Relaxed structures from a DFT study of Cd on Al's site at the Al core of the 90° Shockley partial in AlSb (F-43m)

They can include metastable forms and reference structures, such as a clean host or a free molecule. Learned potentials proposed many of the starting structures, and made any amorphous part.

The defect in the dipole's cell (Al287CdSb288, charge +1), relaxed in r2SCAN:
576
Lattice="21.3824 -21.4636 0.0156 23.9224 21.4636 -0.0279 0 0 17.4789" pbc="T T T"
Sb 22.258 -18.338 0.018
Al 24.757 -17.433 0.024
Sb 24.638 -14.756 0.014
Sb 17.073 -14.75 0.015
Al 19.602 -13.854 0.017
Al 27.123 -13.813 0.008
Sb 11.957 -11.181 0.025
Sb 19.564 -11.173 0.011
Sb 27.09 -11.149 0.003
Al 22.09 -10.283 0.008
Sb 22.127 -7.602 0.005
Sb 29.619 -7.6 -0.002
Al 9.386 -6.665 0.021
Al 24.65 -6.7 0.002
Al 32.133 -6.746 0.02
Sb 32.195 -4.069 0.019
Sb 9.306 -3.98 0.022
Sb 24.781 -4.019 -0.003
Al 4.192 -3.116 0.021
Sb 20.148 -0.472 -0.003
Al 1.256 0.456 0.033
Al 15.538 0.686 0.021
Sb 23.016 3.127 -0.008
Sb 38.589 3.087 0.015
Al 25.558 4.045 -0.006
Al 41.116 4.036 -0.005
Sb 18.174 6.722 -0.002
Sb 25.683 6.719 -0.001
Sb 33.325 6.651 0.036
Al 20.687 7.605 -0.006
Al 28.222 7.606 0.006
Al 35.871 7.574 0.004
Sb 13.216 10.266 -0.015
Sb 20.719 10.274 0.003
Sb 28.267 10.288 0.002
Al 15.72 11.129 0.026
Al 23.225 11.184 -0.005
Al 30.802 11.181 0.018
Sb 23.192 13.861 -0.007
Sb 30.783 13.869 0.001
Al 18.188 14.675 -0.01
Al 25.705 14.762 -0.008
Sb 25.597 17.439 -0.015
Al 20.553 18.314 -0.016
Sb 3.817 -0.448 0.107
Al 8.87 0.452 0.058
Al 33.302 3.948 0.089
Sb 15.695 13.786 0.072
Al 34.717 -3.275 0.214
Sb 35.252 -0.666 0.735
Sb 37.897 -0.664 1.934
Cd 12.118 0.677 1.889
Sb 13.286 -3.92 2.041
Al 13.252 -6.625 2.131
Al 15.913 -3.132 2.143
Sb 31.343 -0.497 2.125
Al 26.469 0.472 2.101
Sb 11.85 3.395 2.133
Al 9.464 7.664 2.13
Sb 18.493 -18.324 2.196
Al 21.008 -17.421 2.202
Sb 20.876 -14.749 2.197
Sb 28.368 -14.72 2.175
Al 15.756 -13.896 2.2
Al 23.388 -13.856 2.196
Sb 15.75 -11.194 2.193
Sb 23.345 -11.18 2.189
Sb 30.822 -11.152 2.169
Al 18.291 -10.289 2.197
Al 25.851 -10.274 2.19
Al 33.345 -10.348 2.181
Al 10.692 -10.246 2.215
Sb 33.338 -7.702 2.185
Sb 18.333 -7.599 2.201
Sb 25.881 -7.601 2.184
Sb 10.701 -7.534 2.207
Al 20.876 -6.711 2.19
Al 28.391 -6.712 2.179
Sb 5.519 -3.984 2.212
Sb 21.01 -4.028 2.192
Sb 28.492 -4.036 2.175
Al 38.263 -3.306 2.19
Al 31.004 -3.172 2.198
Al 23.555 -3.114 2.177
Al 8.051 -3.031 2.247
Sb 16.369 -0.466 2.23
Sb 23.907 -0.447 2.158
Al 5.171 0.469 2.247
Al 18.942 0.455 2.172
Al 42.806 0.475 2.155
Sb 4.623 3.117 2.189
Sb 19.253 3.119 2.177
Sb 26.829 3.134 2.165
Al 37.185 3.893 2.196
Al 21.782 4.027 2.174
Al 29.411 4.003 2.177
Al 7.08 4.082 2.153
Al 14.342 4.157 2.214
Sb 37.133 6.611 2.181
Sb 21.912 6.701 2.181
Sb 29.5 6.69 2.183
Sb 14.45 6.798 2.181
Al 16.96 7.617 2.192
Al 24.431 7.616 2.182
Al 32.058 7.561 2.231
Sb 16.975 10.27 2.206
Sb 24.481 10.295 2.183
Sb 32.087 10.267 2.202
Al 19.472 11.163 2.188
Al 27.004 11.198 2.185
Sb 19.434 13.83 2.189
Sb 26.988 13.881 2.181
Al 21.927 14.743 2.179
Al 29.516 14.793 2.188
Sb 21.81 17.416 2.168
Al 24.3 18.33 2.166
Sb 23.947 21.002 2.174
Al 35.833 -6.854 2.299
Sb 34.535 3.038 2.324
Sb 35.797 -4.204 2.426
Sb 7.81 -0.344 2.394
Al 33.791 0.459 2.657
Al 38.913 0.456 4.236
Sb 14.504 -7.536 4.349
Al 12.144 -3.105 4.33
Sb 12.782 -0.527 4.255
Sb 41.5 -0.461 4.277
Sb 27.588 -0.449 4.322
Al 30.095 0.466 4.253
Sb 15.539 3.124 4.345
Al 25.565 4.037 4.348
Al 41.111 4.025 4.345
Sb 10.693 6.867 4.336
Al 20.555 18.335 4.346
Sb 22.264 -18.336 4.383
Al 24.763 -17.433 4.389
Sb 17.07 -14.761 4.378
Sb 24.632 -14.762 4.38
Al 19.6 -13.865 4.379
Al 27.128 -13.861 4.375
Sb 11.959 -11.194 4.392
Sb 19.567 -11.185 4.374
Sb 27.076 -11.194 4.371
Al 22.092 -10.29 4.372
Al 29.574 -10.309 4.36
Al 14.487 -10.246 4.369
Sb 29.571 -7.658 4.365
Sb 22.131 -7.612 4.367
Al 32.094 -6.886 4.371
Al 17.063 -6.667 4.376
Al 24.65 -6.702 4.365
Al 9.445 -6.569 4.401
Sb 32.091 -4.252 4.36
Sb 39.49 -4.1 4.403
Sb 17.154 -3.971 4.38
Sb 24.777 -4.027 4.358
Sb 9.467 -3.841 4.413
Al 4.161 -3.127 4.382
Al 19.746 -3.115 4.365
Al 27.297 -3.12 4.355
Sb 3.818 -0.453 4.365
Sb 20.087 -0.446 4.401
Al 1.281 0.463 4.351
Al 22.668 0.46 4.353
Sb 23.021 3.125 4.353
Sb 30.661 3.097 4.389
Sb 38.565 3.113 4.362
Sb 8.229 3.268 4.386
Al 18.046 4.017 4.371
Al 10.681 4.234 4.354
Sb 33.32 6.638 4.443
Sb 18.162 6.688 4.374
Sb 25.693 6.717 4.359
Al 20.671 7.587 4.367
Al 28.232 7.614 4.362
Al 35.872 7.558 4.375
Al 13.209 7.66 4.367
Sb 13.21 10.305 4.371
Sb 20.712 10.258 4.368
Sb 28.286 10.303 4.365
Al 15.729 11.118 4.4
Al 23.216 11.174 4.368
Al 30.823 11.215 4.378
Sb 15.716 13.764 4.444
Sb 23.183 13.85 4.364
Sb 30.833 13.919 4.369
Al 18.19 14.695 4.383
Al 25.693 14.751 4.362
Sb 25.575 17.426 4.352
Al 15.229 0.457 4.469
Al 33.289 3.934 4.509
Al 34.513 -3.301 4.603
Al 8.851 0.685 4.73
Sb 34.01 -0.68 5.141
Al 11.157 0.664 5.931
Sb 31.352 -0.666 6.305
Sb 15.772 -11.163 6.549
Sb 18.347 -7.593 6.543
Al 20.887 -6.706 6.547
Sb 28.442 -4.085 6.548
Sb 21.018 -4.028 6.534
Al 30.957 -3.296 6.532
Al 23.561 -3.115 6.539
Sb 37.908 -0.51 6.474
Sb 23.908 -0.449 6.529
Al 26.439 0.488 6.52
Al 42.791 0.459 6.464
Sb 19.27 3.11 6.549
Sb 26.807 3.147 6.543
Sb 11.895 3.198 6.462
Al 21.792 4.02 6.541
Al 29.373 4.034 6.546
Al 14.383 4.067 6.536
Sb 14.43 6.728 6.534
Sb 21.917 6.697 6.549
Al 24.435 7.604 6.546
Al 9.456 7.678 6.534
Sb 24.477 10.281 6.55
Sb 26.967 13.855 6.546
Al 21.927 14.749 6.546
Al 29.49 14.754 6.548
Sb 21.812 17.427 6.534
Al 24.305 18.34 6.536
Sb 23.974 21.017 6.506
Sb 18.468 -18.338 6.56
Al 20.989 -17.437 6.566
Sb 20.863 -14.762 6.566
Sb 28.354 -14.707 6.584
Al 15.801 -13.851 6.564
Al 23.378 -13.868 6.565
Sb 23.333 -11.192 6.56
Sb 30.818 -11.137 6.558
Al 10.693 -10.253 6.578
Al 18.309 -10.276 6.555
Al 25.84 -10.289 6.552
Al 33.337 -10.318 6.574
Sb 33.334 -7.669 6.582
Sb 25.861 -7.62 6.552
Sb 10.704 -7.543 6.58
Al 35.841 -6.843 6.638
Al 28.371 -6.748 6.551
Al 13.261 -6.646 6.573
Sb 5.465 -4.034 6.563
Sb 13.32 -3.95 6.585
Al 38.227 -3.191 6.566
Al 7.974 -3.072 6.574
Al 15.918 -3.053 6.599
Al 4.896 0.45 6.613
Al 18.845 0.452 6.614
Sb 4.592 3.126 6.573
Al 37.281 4.014 6.583
Al 7.053 4.095 6.592
Sb 29.486 6.713 6.556
Sb 37.193 6.697 6.559
Al 16.938 7.59 6.561
Al 32.039 7.591 6.598
Sb 16.966 10.25 6.582
Sb 32.08 10.287 6.57
Al 19.469 11.141 6.554
Al 27 11.177 6.55
Sb 19.445 13.805 6.553
Sb 35.811 -4.192 6.716
Sb 7.383 -0.447 6.661
Sb 34.74 3.087 6.7
Sb 16.251 -0.379 6.766
Al 35.477 0.503 7.022
Sb 11.108 -0.444 8.394
Al 11.788 -3.045 8.644
Sb 27.756 -0.444 8.641
Al 39.164 0.446 8.606
Al 30.352 0.463 8.604
Sb 19.565 -11.176 8.744
Sb 27.084 -11.144 8.744
Al 14.502 -10.287 8.745
Al 22.091 -10.283 8.743
Al 29.589 -10.252 8.738
Sb 14.55 -7.599 8.725
Sb 22.127 -7.602 8.737
Sb 29.616 -7.59 8.742
Al 17.098 -6.707 8.736
Al 24.649 -6.698 8.736
Sb 39.483 -4.127 8.724
Sb 17.232 -4.028 8.724
Sb 24.779 -4.016 8.728
Al 19.795 -3.133 8.729
Al 27.305 -3.104 8.726
Sb 20.186 -0.472 8.715
Sb 41.672 -0.467 8.69
Al 22.704 0.464 8.708
Sb 8.299 3.125 8.737
Sb 23.028 3.129 8.728
Sb 30.691 3.119 8.705
Sb 15.636 3.27 8.73
Al 25.564 4.045 8.731
Al 41.117 4.032 8.733
Al 10.736 4.123 8.658
Al 18.126 4.092 8.734
Sb 18.202 6.744 8.742
Sb 25.685 6.718 8.737
Sb 10.703 6.776 8.691
Al 13.209 7.618 8.717
Al 20.703 7.623 8.736
Al 28.222 7.603 8.745
Al 35.871 7.57 8.744
Sb 13.211 10.266 8.725
Sb 20.728 10.287 8.743
Sb 28.263 10.282 8.742
Al 23.231 11.19 8.735
Sb 23.191 13.865 8.733
Sb 30.769 13.857 8.742
Al 18.188 14.676 8.73
Al 25.701 14.76 8.732
Sb 25.585 17.435 8.724
Al 20.555 18.315 8.723
Sb 22.241 -18.341 8.758
Al 24.735 -17.431 8.764
Sb 17.074 -14.753 8.753
Sb 24.628 -14.755 8.755
Al 19.603 -13.857 8.753
Al 27.111 -13.808 8.75
Sb 11.958 -11.185 8.766
Al 9.369 -6.68 8.764
Al 32.132 -6.744 8.759
Sb 32.195 -4.067 8.759
Sb 9.273 -4.001 8.769
Al 4.175 -3.122 8.761
Sb 3.783 -0.456 8.841
Al 8.622 0.433 8.835
Al 1.234 0.452 8.77
Sb 38.59 3.085 8.755
Al 33.301 3.947 8.828
Sb 33.324 6.65 8.776
Al 15.717 11.128 8.766
Al 30.797 11.172 8.758
Sb 15.695 13.786 8.812
Al 34.718 -3.274 8.953
Al 15.088 0.682 9.024
Sb 35.254 -0.665 9.476
Al 12.738 0.678 10.149
Sb 37.9 -0.664 10.674
Sb 13.328 -3.905 10.764
Al 26.485 0.474 10.835
Sb 11.935 3.183 10.813
Sb 18.49 -18.325 10.94
Al 21.003 -17.422 10.946
Sb 20.872 -14.75 10.938
Sb 28.356 -14.716 10.914
Al 15.758 -13.904 10.94
Al 23.383 -13.854 10.937
Sb 15.756 -11.205 10.934
Sb 23.341 -11.178 10.929
Sb 30.82 -11.157 10.908
Al 18.295 -10.297 10.933
Al 25.846 -10.269 10.931
Al 33.341 -10.346 10.92
Sb 33.336 -7.7 10.925
Sb 18.342 -7.609 10.929
Sb 25.877 -7.596 10.923
Sb 10.711 -7.527 10.942
Al 20.882 -6.714 10.926
Al 28.385 -6.701 10.92
Al 13.265 -6.613 10.862
Sb 21.022 -4.032 10.922
Sb 28.487 -4.026 10.915
Al 38.264 -3.306 10.93
Al 31.002 -3.17 10.937
Al 15.969 -3.078 10.88
Al 23.563 -3.113 10.913
Sb 16.567 -0.457 10.93
Sb 31.337 -0.494 10.863
Sb 23.933 -0.447 10.883
Al 19.056 0.449 10.922
Al 42.809 0.474 10.902
Sb 4.598 3.117 10.928
Sb 19.3 3.121 10.914
Sb 26.834 3.137 10.906
Al 37.184 3.89 10.936
Al 21.809 4.034 10.918
Al 29.414 4.005 10.918
Al 7.052 4.086 10.884
Al 14.375 4.168 10.875
Sb 37.134 6.608 10.921
Sb 21.927 6.706 10.92
Sb 29.503 6.693 10.923
Sb 14.449 6.806 10.92
Al 16.962 7.618 10.925
Al 24.44 7.619 10.922
Al 9.459 7.657 10.863
Sb 16.975 10.271 10.945
Sb 24.483 10.296 10.923
Sb 32.091 10.271 10.942
Al 19.472 11.166 10.927
Al 27.005 11.195 10.925
Sb 19.434 13.832 10.929
Sb 26.98 13.875 10.921
Al 21.926 14.744 10.92
Al 29.505 14.782 10.929
Sb 21.808 17.416 10.91
Al 24.297 18.331 10.909
Sb 23.951 21.003 10.928
Al 10.696 -10.241 10.954
Al 35.832 -6.855 11.039
Sb 5.494 -3.999 10.953
Al 8.018 -3.048 10.991
Al 5.086 0.46 11.008
Al 32.06 7.564 10.97
Sb 34.533 3.038 11.063
Sb 35.798 -4.204 11.166
Sb 7.674 -0.379 11.172
Al 33.788 0.459 11.394
Sb 12.798 -0.411 12.657
Al 12.172 -3.011 13.003
Sb 41.5 -0.462 13.022
Al 15.284 0.452 13.049
Al 30.094 0.468 12.995
Al 38.913 0.455 12.978
Sb 15.557 3.127 13.033
Al 10.711 4.151 13.002
Sb 10.708 6.803 13.032
Sb 22.261 -18.336 13.13
Al 24.759 -17.431 13.134
Sb 17.07 -14.763 13.121
Sb 24.628 -14.76 13.122
Al 19.6 -13.865 13.121
Al 27.123 -13.859 13.116
Sb 11.96 -11.193 13.13
Sb 19.567 -11.186 13.116
Sb 27.073 -11.191 13.111
Al 14.491 -10.25 13.104
Al 22.091 -10.29 13.115
Al 29.569 -10.303 13.093
Sb 29.568 -7.652 13.101
Sb 22.131 -7.611 13.109
Sb 14.514 -7.542 13.074
Al 32.092 -6.885 13.11
Al 17.079 -6.689 13.107
Al 24.648 -6.699 13.107
Al 9.459 -6.549 13.13
Sb 32.089 -4.25 13.099
Sb 39.489 -4.101 13.145
Sb 17.19 -4.001 13.095
Sb 24.776 -4.023 13.1
Sb 9.493 -3.814 13.134
Al 4.158 -3.129 13.13
Al 19.776 -3.124 13.103
Al 27.296 -3.115 13.099
Sb 20.204 -0.465 13.129
Sb 27.587 -0.444 13.069
Al 1.276 0.463 13.118
Al 22.747 0.461 13.102
Sb 23.039 3.13 13.101
Sb 30.662 3.099 13.13
Sb 38.565 3.112 13.103
Sb 8.23 3.262 13.098
Al 18.059 4.022 13.083
Al 25.579 4.043 13.095
Al 41.11 4.024 13.089
Sb 18.169 6.691 13.106
Sb 25.702 6.723 13.101
Al 20.677 7.591 13.101
Al 28.24 7.62 13.104
Al 35.872 7.559 13.115
Al 13.203 7.661 13.093
Sb 13.204 10.305 13.109
Sb 20.714 10.261 13.106
Sb 28.292 10.309 13.105
Al 15.726 11.115 13.137
Al 23.218 11.176 13.107
Al 30.83 11.224 13.117
Sb 23.183 13.851 13.105
Sb 30.844 13.931 13.106
Al 18.188 14.694 13.124
Al 25.692 14.751 13.104
Sb 25.573 17.426 13.096
Al 20.554 18.335 13.088
Sb 3.81 -0.455 13.158
Al 33.289 3.935 13.25
Sb 33.32 6.64 13.183
Sb 15.714 13.762 13.184
Al 34.511 -3.301 13.342
Al 8.82 0.672 13.417
Sb 34.008 -0.679 13.88
Al 11.201 0.705 14.441
Sb 31.351 -0.666 15.046
Sb 37.905 -0.51 15.213
Al 42.786 0.46 15.212
Sb 11.872 3.209 15.177
Al 14.352 4.071 15.183
Al 9.466 7.665 15.225
Sb 18.469 -18.336 15.304
Al 20.991 -17.435 15.312
Sb 20.864 -14.76 15.31
Sb 28.363 -14.71 15.316
Al 23.378 -13.867 15.309
Al 15.799 -13.848 15.305
Sb 15.771 -11.16 15.289
Sb 23.333 -11.191 15.303
Sb 30.822 -11.147 15.275
Al 18.31 -10.279 15.298
Al 25.839 -10.288 15.294
Al 33.338 -10.319 15.312
Al 10.696 -10.245 15.314
Sb 33.333 -7.67 15.321
Sb 18.349 -7.597 15.287
Sb 25.86 -7.618 15.294
Sb 10.711 -7.532 15.311
Al 20.889 -6.71 15.292
Al 28.37 -6.748 15.291
Al 13.267 -6.632 15.279
Sb 28.441 -4.084 15.29
Sb 5.487 -4.021 15.301
Sb 21.025 -4.032 15.284
Sb 13.326 -3.927 15.264
Al 30.956 -3.296 15.273
Al 38.225 -3.191 15.305
Al 8.005 -3.065 15.304
Al 15.942 -3.136 15.309
Al 23.567 -3.116 15.288
Sb 16.364 -0.466 15.296
Sb 23.926 -0.451 15.3
Al 18.949 0.454 15.296
Al 26.451 0.489 15.278
Sb 4.614 3.13 15.308
Sb 19.259 3.118 15.281
Sb 26.812 3.15 15.291
Al 21.791 4.025 15.282
Al 29.377 4.037 15.29
Al 37.28 4.015 15.322
Al 7.079 4.093 15.319
Sb 14.427 6.73 15.262
Sb 21.917 6.7 15.287
Sb 29.49 6.717 15.298
Sb 37.192 6.699 15.298
Al 16.936 7.588 15.287
Al 24.437 7.608 15.286
Al 32.042 7.596 15.338
Sb 16.965 10.248 15.32
Sb 24.48 10.285 15.289
Sb 32.084 10.293 15.309
Al 19.468 11.138 15.292
Al 27.004 11.183 15.29
Sb 19.444 13.802 15.293
Sb 26.977 13.862 15.285
Al 21.926 14.748 15.287
Al 29.502 14.765 15.286
Sb 21.812 17.426 15.276
Al 24.305 18.339 15.28
Sb 23.967 21.015 15.264
Al 35.84 -6.844 15.377
Sb 7.475 -0.434 15.444
Al 4.962 0.46 15.377
Sb 34.74 3.087 15.44
Sb 35.809 -4.193 15.455
Al 35.475 0.503 15.761
Sb 11.456 -0.414 16.93
Al 39.157 0.447 17.345
Al 30.355 0.462 17.349
Al 11.831 -3.042 17.351
Sb 41.662 -0.469 17.43
Sb 27.761 -0.447 17.396
Sb 30.694 3.118 17.447
Al 10.72 4.184 17.373
Sb 10.697 6.823 17.408
Al 14.497 -10.274 17.48
Al 29.596 -10.265 17.466
Sb 14.536 -7.58 17.455
Al 17.092 -6.714 17.478
Sb 39.481 -4.128 17.463
Sb 17.227 -4.032 17.475
Al 19.793 -3.138 17.473
Al 27.307 -3.107 17.47
Al 22.684 0.463 17.464
Sb 8.321 3.12 17.47
Sb 15.519 3.297 17.456
Al 18.084 4.063 17.467
Al 13.214 7.618 17.453
